Computed values

Within TASK, monoclinic MgCd3SeTe3 (space group Pm) is found to have a calculated smallest direct gap of 1.975 eV.
Within MACE-MPA-0+D3(BJ) (machine-learned potential), trigonal InGaSeTe (space group P3m1) ((0001) plane strained biaxially by -1%) (remark: without LO-TO splitting) is found to have a highest zone-center phonon frequency of 247 cm⁻¹.
tetragonal Pd5AgTe (space group P4/mmm) was studied in r²SCAN, where its calculated band gap equals 0.00 eV.
monoclinic CsAlS2 (space group C2/c) (+2.4% axial strain in the [010] direction) was studied in r²SCAN (remark: without LO-TO splitting), where its highest zone-center phonon frequency equals 525 cm⁻¹.
tetragonal LaNaOTe (space group P4/nmm) was studied in BLYP (remark: doubtful: it includes the strain energy of another functional's geometry), where its formation energy equals -2.26 eV per atom.
Within MACE-MPA-0+D3(BJ) (machine-learned potential), ZrSnBr8 (space group P2) is found to have a lowest optical phonon at the zone centre (negative if imaginary) of 31.68 cm⁻¹.
Within rev-vdW-DF2, WCl6 (space group R-3) is found to have a lowest optical phonon at the zone centre (negative if imaginary) of 77.20 cm⁻¹.
tetragonal MgTaPd6 (space group P4/mmm) was studied in PBEsol, where its volume equals 14.9 Å³ per atom.